With DFT-r2SCAN, we obtain for Hg substituting for Al (Hg_Al) (site 2 of 3) in monoclinic ScIn2Al3N6 [Cm] (1 in 9) a calculated widest gap near the Fermi level of 1.343 eV and a calculated gap between filled and empty levels of 0.000 eV.
Calculations on a neutral O vacancy (V_O) (site 1 of 4) in orthorhombic Sc3GaO6 [Cmc2_1] (40-atom cell) with DFT-HSE06 yield a calculated widest gap near the Fermi level of 3.459 eV and a calculated gap between filled and empty levels of 3.459 eV.
Calculations on a neutral S vacancy (V_S) (next to 1 Sn and 2 Ti) in monoclinic HfTiSnS6 [Cm] (27-atom cell) with r2SCAN+D3(BJ) yield a calculated widest gap near the Fermi level of 0.401 eV and a calculated gap between filled and empty levels of 0.000 eV.
With DFT-HSE06, we obtain for B substituting for N (B_N) in rhombohedral AgNCO [R-3] (1 in 12) a calculated widest gap near the Fermi level of 1.950 eV, a calculated gap between filled and empty levels of 1.950 eV, a net spin moment of the cell of 2 μB and a largest spin moment on one atom of 0.587 μB.
With DFT-PBEsol, we obtain for triclinic Ca4Al5NiO13 [P1] (close pair) (remark: doubtful) a calculated widest gap near the Fermi level of 1.119 eV.
Calculations on Ge substituting for Sn in Cd2SnO4 [Pbam] (1 in 4) with LC-ωPBE yield a calculated widest gap near the Fermi level of 7.525 eV and a calculated gap between filled and empty levels of 7.525 eV.
With DSH, we obtain for the neutral O interstitial (O_i) in monoclinic ordered In0.4Ga0.4Al0.2N [Cm] (30-atom cell) a calculated widest gap near the Fermi level of 2.388 eV and a calculated gap between filled and empty levels of 2.388 eV.
With evGW@r2SCAN, we obtain for In2Ga2P3As [Fmm2] a calculated widest gap near the Fermi level of 1.387 eV and a calculated gap between filled and empty levels of 1.387 eV.
With DFT-PBEsol, we obtain for P substituting for O (P_O) (site 1 of 2) in orthorhombic LuH2O2Cl [Pnma] (1 in 16) (remark: doubtful: the cell isn't fully relaxed) a calculated widest gap near the Fermi level of 2.432 eV and a calculated gap between filled and empty levels of 0.000 eV.
Calculations on S substituting for Se (S_Se) (2-fold site) in monoclinic Ga5P3Se3 [Pm] (1 in 9) with PBEsol+D3 yield a calculated widest gap near the Fermi level of 0.868 eV and a calculated gap between filled and empty levels of 0.868 eV.
Calculations on K3Ag3As2 [R-3m] with DFT-HSE06 yield a calculated widest gap near the Fermi level of 1.663 eV and a calculated gap between filled and empty levels of 1.663 eV.
With DFT-HSE06, we obtain for O substituting for F (O_F) (site 3 of 5) in triclinic HPb2PF10 [P-1] (10% O) a calculated widest gap near the Fermi level of 3.596 eV and a calculated gap between filled and empty levels of 0.000 eV.
Calculations on Ga substituting for C in MgSnC2O6 [R-3] (1 in 14) with DFT-HSE06 (remark: doubtful: the cell isn't fully relaxed) yield a calculated widest gap near the Fermi level of 4.014 eV, a calculated gap between filled and empty levels of 0.000 eV, a net spin moment of the cell of 1 μB and a largest spin moment on one atom of 0.074 μB.
Calculations on monoclinic Cd2HgTe3 [Cc] with DD-RSH-CAM yield a calculated widest gap near the Fermi level of 1.110 eV and a calculated gap between filled and empty levels of 1.110 eV.
With DFT-HSE06, we obtain for monoclinic LuIn8As9 [Cm] (close pair) a calculated widest gap near the Fermi level of 0.742 eV, a calculated gap between filled and empty levels of 0.742 eV and an interaction energy of the pair (negative for attraction) of -0.022 eV.
Calculations on 2H-ScCuO2 [P6_3/mmc] with DFT-HSE06 yield a calculated widest gap near the Fermi level of 3.665 eV and a calculated gap between filled and empty levels of 3.665 eV. In experiments on ScCuO2 (phase not stated), the optical gap is 3.3 eV.